Computed values

[r2SCAN+U] BaMn(SO4)2 [R-3]: elastic constant C15 = 1.9 GPa
[r²SCAN] ZrPtGa [P-62c]: elastic constant C11 = 283 GPa, elastic constant C12 = 116 GPa, elastic constant C13 = 124 GPa, elastic constant C33 = 236 GPa, elastic constant C44 = 90.5 GPa
[r²SCAN] K3Cr11S18 [C2/m]: elastic constant C11 = 119 GPa, elastic constant C12 = 39.3 GPa, elastic constant C13 = 36.9 GPa, elastic constant C22 = 149 GPa, elastic constant C23 = 24.9 GPa, elastic constant C33 = 87.8 GPa
[r²SCAN] Y2Ga2Al [P4/mbm]: elastic constant C11 = 132 GPa, elastic constant C12 = 42.5 GPa, elastic constant C13 = 54.9 GPa, elastic constant C33 = 142 GPa, elastic constant C44 = 75.6 GPa, elastic constant C66 = 44.3 GPa